{"formula": "a-InGaZnO₄ (low density, 5.24 g/cc)", "case": "O atom (bonded to 2 In and 1 Ga; 3.48 Å from the defect) at interstitial H (charge -1; as H on metal; nearest metals Zn at 1.6 Å, Zn at 1.7 Å, Ga at 3.0 Å, In at 3.1 Å and Zn at 3.1 Å)", "xc": "DFT-r2SCAN", "remark": "not checked against measurements; a learned potential made the glass; usually not the lowest form at this charge; includes a lasting rearrangement of the glass; without the cell's charged background, about 0.2 eV higher per unit of positive charge; with the core hole its sign may differ", "initial-state ΔBE(O 1s) vs. the O mean in the defect-free film [eV]": -0.32, "initial-state chemical shift of the O 1s XPS binding energy from the same atom's defect-free value [eV]": 0.12}
{"formula": "amorphous 1:2:1 indium-gallium-zinc oxide", "case": "O atom (bonded to 2 In, 1 Ga and 1 Zn; 3.71 Å from the defect) at an O vacancy holding one H (charge -1; as H on metal; the missing O was bonded to 1 In and 2 Ga; nearest metals Ga at 1.9 Å, In at 2.5 Å, Ga at 2.7 Å, In at 3.0 Å and In at 3.6 Å)", "xc": "DFT-r2SCAN", "remark": "not checked against measurements; a learned potential made the glass; metals trap two of the electrons, and in HSE06 such forms are almost never as stable as charge +1; includes a lasting rearrangement of the glass; without the cell's charged background, about 0.2 eV higher per unit of positive charge; with the core hole its sign may differ", "initial-state ΔBE(O 1s) vs. the O mean in the defect-free film [eV]": 0.14, "initial-state chemical shift of the O 1s XPS binding energy from the same atom's defect-free value [eV]": 0.15}
{"formula": "amorphous 4:2:3 indium-gallium-zinc oxide", "case": "O atom (bonded to 3 In; 2.66 Å from the defect) at interstitial H (charge +1; as a hydroxyl; nearest metals Zn at 2.4 Å, In at 2.5 Å, Zn at 2.5 Å, In at 2.6 Å and In at 2.6 Å)", "xc": "DFT-r2SCAN", "remark": "not checked against measurements; a learned potential made the glass; without the cell's charged background, about 0.2 eV higher per unit of positive charge; with the core hole its sign may differ", "initial-state ΔBE(O 1s) vs. the O mean in the defect-free film [eV]": -0.17, "initial-state chemical shift of the O 1s XPS binding energy from the same atom's defect-free value [eV]": 0.20}
{"formula": "am-Ga₂O₃", "case": "O atom (bonded to 3 Ga; 2.94 Å from the defect) at an O vacancy (charge 0; the missing O was bonded to 3 Ga; nearest metals Ga at 1.3 Å, Ga at 1.7 Å, Ga at 3.0 Å, Ga at 3.2 Å and Ga at 3.3 Å)", "xc": "DFT-r2SCAN", "remark": "not checked against measurements; a learned potential made the glass; includes a lasting rearrangement of the glass; with the core hole its sign may differ", "initial-state ΔBE(O 1s) vs. the O mean in the defect-free film [eV]": 0.64, "initial-state chemical shift of the O 1s XPS binding energy from the same atom's defect-free value [eV]": 0.35}
{"formula": "amorphous 1:1:2 indium-gallium-zinc oxide", "case": "O atom (bonded to 2 In and 1 Ga; 3.17 Å from the defect) at an O vacancy holding one H (charge +1; as H on metal; the missing O was bonded to 1 In, 1 Ga and 2 Zn; nearest metals Zn at 1.9 Å, Zn at 1.9 Å, In at 2.3 Å, Ga at 2.9 Å and Ga at 3.6 Å)", "xc": "DFT-r2SCAN", "remark": "not checked against measurements; a learned potential made the glass; without the cell's charged background, about 0.2 eV higher per unit of positive charge; with the core hole its sign may differ", "initial-state ΔBE(O 1s) vs. the O mean in the defect-free film [eV]": 0.11, "initial-state chemical shift of the O 1s XPS binding energy from the same atom's defect-free value [eV]": 0.00}
{"formula": "amorphous In-Zn-O with In:Zn = 1:1", "case": "O atom (bonded to 2 In and 2 Zn; 3.18 Å from the defect) at an O vacancy holding two H (charge +2; as one H on metal and a hydroxyl; the missing O was bonded to 2 In and 1 Zn; nearest metals Zn at 1.9 Å, In at 2.0 Å, In at 2.3 Å, In at 3.2 Å and In at 3.4 Å)", "xc": "DFT-r2SCAN", "remark": "not checked against measurements; a learned potential made the glass; without the cell's charged background, about 0.2 eV higher per unit of positive charge; with the core hole its sign may differ", "initial-state ΔBE(O 1s) vs. the O mean in the defect-free film [eV]": 0.24, "initial-state chemical shift of the O 1s XPS binding energy from the same atom's defect-free value [eV]": 0.10}
{"formula": "amorphous 3:1:2 indium-gallium-zinc oxide", "case": "O atom (bonded to 2 In and 2 Zn; 3.53 Å from the defect) at an O vacancy holding one H (charge +1; as H on metal; the missing O was bonded to 3 In; nearest metals In at 2.0 Å, In at 2.3 Å, In at 2.5 Å, Zn at 3.6 Å and In at 3.7 Å)", "xc": "DFT-r2SCAN", "remark": "not checked against measurements; a learned potential made the glass; without the cell's charged background, about 0.2 eV higher per unit of positive charge; with the core hole its sign may differ", "initial-state ΔBE(O 1s) vs. the O mean in the defect-free film [eV]": -0.46, "initial-state chemical shift of the O 1s XPS binding energy from the same atom's defect-free value [eV]": -0.53}
{"formula": "amorphous In-Ga oxide (In:Ga = 1:1)", "case": "O atom (bonded to 2 In and 1 Ga; 2.54 Å from the defect) at interstitial H (charge +1; as a hydroxyl; nearest metals In at 2.6 Å, In at 2.7 Å, Ga at 2.8 Å, In at 2.8 Å and Ga at 2.9 Å)", "xc": "DFT-r2SCAN", "remark": "not checked against measurements; a learned potential made the glass; without the cell's charged background, about 0.2 eV higher per unit of positive charge; with the core hole its sign may differ", "initial-state ΔBE(O 1s) vs. the O mean in the defect-free film [eV]": -0.36, "initial-state chemical shift of the O 1s XPS binding energy from the same atom's defect-free value [eV]": 0.06}